DFT results

| Formula | System | Method | Remark | Core-level N 1s binding energy (from the vacuum level of the adsorbate-free surface, calibrated to one measured line) [eV] |
|---|---|---|---|---|
| HfO2(001) (monoclinic, clean surface) | N atom (bonded to 2 H and N, and to Hf of the surface; donating an H bond to O; one of 2 alike) of intact adsorbed N2H4, adsorbate coverage of 0.95 per nm² | HSE06 ΔSCF on r2SCAN+rVV10 geometries | its lab check passed, but had no case like this; the surface is metastable, as it has a lower form | 407.09 |